With r²SCAN ΔSCF on HSE06 geometries, we obtain for an O atom (bonded to 2 Si at 1.67 to 1.71 Å with an angle of 121°; 2.6 Å from the defect's centre; 0.9 Å into the amorphous SiO2 from the Si/SiO2 interface at the channel's upper face) at an O vacancy (charge 0; 2.2 Å into the amorphous SiO2 from the SiO2/HfO2 interface nearest the channel's upper face) in a stack of (110) silicon with HfO2 over an interlayer of SiO2 (remark: atoms' shifts narrowly missed their lab check; one small model of the interface) an O 1s core-level shift relative to the mean binding energy inside the defect-free amorphous SiO2 on the channel's upper face of -1.80 eV.
With r²SCAN ΔSCF on r²SCAN+rVV10 geometries, we obtain for an O atom (bonded to H and C, and to Ta of the surface) of intact adsorbed EtCOOH on bare cubic TaN(100), distorted (coverage 0.65 per nm²) (remark: not checked against measurements; the thin slab distorts; the surface is metastable, as it has a lower form; the slab is probably too thin, so it may be 0.4 eV off; at best metastable, as a reacted form is lower) a core-level O 1s binding-energy shift (relative to O bonded to H and C in gaseous EtCOOH, after adding the adsorbate-free surface's work function) of -3.00 eV, an initial-state part of the O 1s shift (relative to O bonded to H and C in gaseous EtCOOH, after adding the adsorbate-free surface's work function) of 0.13 eV and a final-state (screening) part of the O 1s shift (relative to O bonded to H and C in gaseous EtCOOH, after adding the adsorbate-free surface's work function) of -3.13 eV.
Calculations on an O atom (of a hydroxyl; neighbours Ga at 1.93 Å (which has 4 O), In at 2.15 Å (5 O), In at 2.52 Å (6 O); H at 0.996 Å; 1.0 Å from the defect) at an O vacancy holding two H (charge +2; as one H on metal and a hydroxyl; the missing O was bonded to 3 In and 1 Ga; nearest metals In at 2.1 Å, In at 2.2 Å, Ga at 2.4 Å, In at 2.4 Å and Ga at 3.7 Å) in In-Ga-Zn oxide (amorphous, 3:2:1 metal atomic ratio) with HSE06 ΔSCF on r²SCAN geometries (remark: a learned potential made the glass; without the cell's charged background, about 0.2 eV higher per unit of positive charge) yield an O 1s core-level shift (CLS) from the mean O binding energy in the pristine film of 1.50 eV.
Calculations on an O atom (neighbours Zn at 1.95 Å (which has 4 O), In at 2.09 Å (5 O), In at 2.16 Å (6 O), In at 2.32 Å (6 O)) in amorphous In-Zn-O with In:Zn = 1:3 (pristine, quenched model 7) with LAK ΔSCF on r²SCAN geometries (remark: not checked against measurements; a learned potential made the glass) yield an O 1s core-level shift (CLS) from the mean O binding energy in the pristine film of 0.21 eV.
With LAK ΔSCF on r²SCAN geometries, we obtain for an O atom (neighbours Ga at 1.86 Å (which has 4 O), Zn at 1.98 Å (4 O), Zn at 2.00 Å (5 O)) in amorphous Ga-Zn-O with Ga:Zn = 2:1 (pristine, quenched model 3) (remark: not checked against measurements; a learned potential made the glass) an O 1s core-level shift (CLS) from the mean O binding energy in the pristine film of -0.83 eV.
With PBEsol ΔSCF on r²SCAN geometries, we obtain for technetium substituting for zirconium in monoclinic zirconium(IV) oxide (charge +3, atom: O with 1 Tc at 1.79 Å and 2 Zr at 2.31 to 2.36 Å, 1.8 Å from the defect) (remark: such values missed their lab check; less sure, as charge may have moved towards the hole) an O 1s BE shift referenced to the same crystallographic site in the pristine host of 1.75 eV and a ΔEB(O 1s) relative to the perfect-crystal O site average of 1.52 eV.
Calculations on an O atom (in C4CoO4; bonded to C; O-C 1.18 Å) of reacted Co2(CO)8 (split into 2 × C4CoO4 (on Co and Si)) on pristine CoSi2(111) terminated by a complete Si–Co–Si triple layer (θ = 0.91 nm⁻²) with RPBE ΔSCF on r²SCAN+rVV10 geometries (remark: not checked against measurements; other products may be lower) yield a ΔEB(O 1s) + Φ(adsorbate-free surface), relative to the average over 6 O bonded to C in gaseous Co2(CO)8 of -3.79 eV.
Calculations on an O atom (neighbours Ga at 1.82 Å (which has 4 O), Ga at 1.85 Å (3 O), Ga at 1.86 Å (5 O); 2.46 Å from the defect) at an O vacancy holding one H (charge -1; as H on metal; the missing O was bonded to 3 Ga; nearest metals Ga at 1.5 Å, Ga at 1.5 Å, Ga at 1.8 Å, Ga at 3.3 Å and Ga at 3.5 Å) in amorphous Ga-Zn-O with Ga:Zn = 5:1 with r²SCAN ΔSCF (remark: not checked against measurements; a learned potential made the glass; metals trap two of the electrons; without the cell's charged background, about 0.2 eV higher per unit of positive charge) yield an O 1s core-level shift (CLS) from the mean O binding energy in the pristine film of -0.09 eV.
Calculations on an O atom (in C3HCoNO4; bonded to N, and to Si of the surface) of reacted Co(CO)3(NO) (turned into C3HCoNO4 (with H from the slab, on Si)) on Si(100)-(2×1):H,OH with one of each on every dimer and all OH along the same edge of the row (θ = 0.85 nm⁻²) with r²SCAN ΔSCF on r²SCAN+rVV10 geometries (remark: not checked against measurements; the surface is metastable, as it has a lower form; other products may be lower; less sure, as electrons probably drifted into a level that the hole pulls down) yield a ΔBE(O 1s) vs. O bonded to N in Co(CO)3(NO)(g) of -3.73 eV and a final-state component ΔE_final of the O 1s shift from O bonded to N in Co(CO)3(NO) gas of -1.23 eV.
With r²SCAN ΔSCF on HSE06 geometries, we obtain for an O atom (bonded to 3 Al at 1.73 to 1.96 Å; 5.4 Å into the amorphous Al2O3 from the interface) in a stack of amorphous InGaZn4O7 capped with amorphous Al2O3 (remark: atoms' shifts narrowly missed their lab check; one small model of the interface) a ΔBE(O 1s) vs. the amorphous Al2O3 interior mean of 0.08 eV.
With LAK ΔSCF on r²SCAN geometries, we obtain for an O atom (neighbours Zn at 1.89 Å (which has 4 O), In at 2.09 Å (5 O), In at 2.12 Å (5 O); 2.6 Å from the defect) at interstitial H (charge -1; as H on metal; nearest metals In at 1.9 Å, In at 2.0 Å, Zn at 2.7 Å, Ga at 2.9 Å and In at 3.4 Å) in amorphous In-Ga-Zn oxide (In:Ga:Zn = 3:1:1) (remark: not checked against measurements; a learned potential made the glass; usually not the lowest form at this charge; without the cell's charged background, about 0.2 eV higher per unit of positive charge) an O 1s core-level shift (CLS) from the mean O binding energy in the pristine film of -1.18 eV.
With LAK ΔSCF on r²SCAN geometries, we obtain for an O atom (neighbours Zn at 1.89 Å (which has 3 O), Zn at 1.89 Å (4 O), Zn at 1.90 Å (4 O); 3.46 Å from the defect) at an O vacancy with one H 2.2 Å away (charge -1; as H on metal; the missing O was bonded to 4 Zn; the metals nearest to the vacant site are Zn at 1.6 Å, Zn at 1.6 Å, Zn at 1.9 Å, Zn at 2.3 Å and Zn at 3.4 Å) in amorphous In-Zn-O with In:Zn = 1:5 (remark: not checked against measurements; a learned potential made the glass; it may ionize in a larger cell; metals trap two of the electrons, and in HSE06 such forms are almost never as stable as charge +1; without the cell's charged background, about 0.2 eV higher per unit of positive charge) an O 1s core-level shift (CLS) from the mean O binding energy in the pristine film of -0.68 eV.
Calculations on an O atom (bonded to C and Si, and to Ru of the surface; one of 2 alike) of intact adsorbed Si(nPr)(OMe)3 on Ru(0001) with a quarter monolayer of atomic oxygen adsorbed at hcp hollows in a (2×2) arrangement (θ = 0.57 nm⁻²) with PBEsol ΔSCF on r²SCAN+rVV10 geometries (remark: not checked against measurements) yield a core-level O 1s binding-energy shift (relative to O bonded to C and Si in gaseous Si(nPr)(OMe)3, after adding the adsorbate-free surface's work function) of -0.05 eV.
With r²SCAN ΔSCF on HSE06 geometries, we obtain for an O atom (bonded to 2 Si at 1.61 to 1.62 Å with an angle of 130°; 3.0 Å from the defect's centre; 1.8 Å into the amorphous Si2N2O from the interface) at a Si dangling bond (backed by three Si) with added F (charge 0; 0.3 Å into the Si from the interface) in a stack of Si2N2O-on-silicon system with (001) substrate orientation (remark: atoms' shifts narrowly missed their lab check; one small model of the interface) a ΔBE(O 1s) vs. the interior mean of defect-free amorphous Si2N2O of 0.47 eV.
With LAK ΔSCF on r²SCAN geometries, we obtain for an O atom (neighbours In at 2.19 Å (which has 6 O), In at 2.20 Å (6 O), In at 2.24 Å (6 O), In at 2.36 Å (6 O), In at 2.46 Å (6 O)) in In-Ga-Zn oxide (amorphous, 4:1:1 metal atomic ratio) (pristine, quenched model 6) (remark: not checked against measurements; a learned potential made the glass) an O 1s core-level shift (CLS) from the mean O binding energy in the pristine film of 0.00 eV.
Calculations on an O atom (neighbours In at 2.03 Å (which has 5 O), In at 2.07 Å (5 O), In at 2.10 Å (6 O); 2.58 Å from the defect) at an O vacancy with one H 4.6 Å away (charge +1; as H on metal; the missing O was bonded to 1 In and 3 Zn; the metals nearest to the vacant site are Zn at 1.9 Å, Zn at 2.3 Å, In at 2.6 Å, Zn at 2.9 Å and Ga at 3.2 Å) in melt-quenched amorphous InGaZnO4 (quench rate 270 K/ps) with r²SCAN ΔSCF (remark: not checked against measurements; a learned potential made the glass; includes a lasting rearrangement of the glass; without the cell's charged background, about 0.2 eV higher per unit of positive charge) yield an O 1s core-level shift (CLS) from the mean O binding energy in the pristine film of -0.68 eV.